At the r2SCAN+rVV10 level, GeRu2O7 (P21/m) shows a net magnetization of 0.00 Bohr magnetons per atom.
At the r2SCAN+U level, Ga2CrO5 (P63/mmc) (remark: the magnetic order is undecided) shows a net magnetization of 0.25 Bohr magnetons per atom.
At the r2SCAN meta-GGA level, SrCu2Sn2Bi4 (P4/mmm) shows a net magnetization of 0.00 Bohr magnetons per atom.
According to r2SCAN meta-GGA, LiMnNiSn (F-43m) has a net magnetization of 1.01 Bohr magnetons per atom.
At the r2SCAN meta-GGA level, CuZrS2 (P3m1) shows a net magnetization of 0.00 Bohr magnetons per atom.
According to DFT (PBEsol), TiNbFe4Sn2 (P4/mmm) has a net magnetization of 0.00 Bohr magnetons per atom.
At the r2SCAN meta-GGA level, LuScFe8B2 (P6/mmm) shows a net magnetization of 1.38 Bohr magnetons per atom.
At the r2SCAN+U level, szomolnokite (FeSO4·H2O) (C2/c) shows a net magnetization of 0.00 Bohr magnetons per atom.
At the r2SCAN meta-GGA level, Zr9C (Pc) shows a net magnetization of 0.00 Bohr magnetons per atom.
According to r2SCAN+rVV10, MgAl2Se4 (I-4) has a net magnetization of 0.00 Bohr magnetons per atom.
According to r2SCAN meta-GGA, HfSn2 (Cmcm) has a net magnetization of 0.00 Bohr magnetons per atom.
At the r2SCAN meta-GGA level, Bi4OTe3IF3 (P3m1) shows a net magnetization of 0.00 Bohr magnetons per atom.